Simulation summary

BiRhSe [Pbca], temperature: 300
functional: derived from AMSET without the carriers' screening of phonons (r²SCAN's bands fitted to HSE06's, with spin-orbit coupling), and from the phonons' Boltzmann equation (r²SCAN+rVV10)
n-type zT_max at 600 K with κ_lat extrapolated from 300 K: 0.58

K5SnP3 [P21/c]
functional: r²SCAN+rVV10
ΔEf: -0.51 eV/atom

BaCdSiS4 [Ama2]
functional: r²SCAN+rVV10
remark: without LO-TO splitting
highest optical phonon frequency at Γ: 540 cm^-1

Cs2Ba7O16 [P-1], temperature: 300
functional: Boltzmann equation in PET-MAD, on a structure that the potential relaxed and DFT didn't
orientationally averaged κph at T = 300 K from the BTE with MLIP force constants: 1.53 W/(m K)
highest principal lattice thermal conductivity at 300 K from the Peierls–Boltzmann equation with a machine-learned force field: 1.71 W/(m K)
smallest principal value of the MLIP-based BTE lattice thermal conductivity tensor at 300 K: 1.37 W/(m K)
lattice thermal conductivity anisotropy ratio κ_max/κ_min at 300 K (BTE, machine-learned potential): 1.24
mean lattice contribution to the thermal conductivity at 300 K with all elements monoisotopic (Boltzmann equation, machine-learnt potential): 1.53 W/(m K)
mean ratio of phonon linewidth to phonon frequency at 300 K from the Boltzmann equation with MLIP force constants: 6.45 %

Pb2SeS [R-3m], temperature: 600, bands: hse06, carriers: holes, doping: 19
functional: phonons at Γ and the response to a field (r²SCAN+rVV10)
low-frequency dielectric constant used as input to AMSET: 206.3
effective POP energy: 23 meV

ZnGeClF3 [P213]
functional: HSE06
calculated band-gap energy: 5.54 eV

Ga2AlN3 [P3m1], temperature: 300
functional: Boltzmann equation in PET-MAD, on a structure that the potential relaxed and DFT didn't
orientationally averaged κph at T = 300 K from the BTE with MLIP force constants: 140.57 W/(m K)
highest principal lattice thermal conductivity at 300 K from the Peierls–Boltzmann equation with a machine-learned force field: 156.48 W/(m K)
smallest principal value of the MLIP-based BTE lattice thermal conductivity tensor at 300 K: 108.74 W/(m K)
lattice thermal conductivity anisotropy ratio κ_max/κ_min at 300 K (BTE, machine-learned potential): 1.44
mean lattice contribution to the thermal conductivity at 300 K with all elements monoisotopic (Boltzmann equation, machine-learnt potential): 157.49 W/(m K)
mean ratio of phonon linewidth to phonon frequency at 300 K from the Boltzmann equation with MLIP force constants: 0.25 %

Mg7Sn2Sb2 [Fd-3m]
functional: HSE06
calculated minimum vertical gap between the valence and conduction bands: 0.54 eV

Li2ZnGeS4 [I-4]
functional: r2SCAN
total magnetic moment per atom: 0.00 μB/atom

MgBe7O8 [P3m1], (10-12) facet
functional: r2SCAN
remark: may be polar
E_surf: 1.10 J m-2

Cu2WS4 [P-42c]
functional: r²SCAN+rVV10
ρ: 4.74 g/cm3
formation energy with respect to competing phases: 47 meV/atom
cohesive energy Ec: 4.65 eV/atom

Cs2(NO3)Br [Imm2]
functional: rev-vdW-DF2
V/N: 24.7 Å3/atom

La3ZnN2 [P63/mmc]
functional: r2SCAN
largest atomic magnetic moment: 0.21 Bohr magnetons
magnetization: 0.00 T
magnitude of the spin polarisation P at the Fermi energy: 0.00 %
energy of the lowest non-ferromagnetic order relative to the ferromagnetic state: -16 meV per magnetic atom

triclinic CuWO4 [P-1]
functional: HSE06, on the structure from r²SCAN+U, of the electrons alone, at long wavelengths
linear birefringence: 0.264
real part of the refractive index: 2.208

Ca2Th2N3 [R-3m], spin-orbit: if heavy
functional: the Boltzmann equation for a metal (on r²SCAN's electron-phonon coupling, with PBEsol's spin-orbit correction)
intrinsic (phonon-limited) resistivity ρe-ph at T = 300 K (r²SCAN plus SOC correction, if any): 30.60 μΩ·cm
electron-phonon resistivity at 300 K along the direction of highest conductivity: 20.98 μΩ·cm
maximum-to-minimum directional resistivity ratio: 17.76
electron mean free path λ at 300 K (r2SCAN, with any SOC correction): 10.7 nm
r2SCAN Drude scattering time τ of electrons at 300 K, including any SOC correction: 13.5 fs
line resistivity at 8 nm linewidth and 300 K (square cross-section, r2SCAN with any spin-orbit coupling correction): 38.3 μΩ·cm

ScRhSe [F-43m]
functional: r2SCAN
ΔEf: -1.17 eV/atom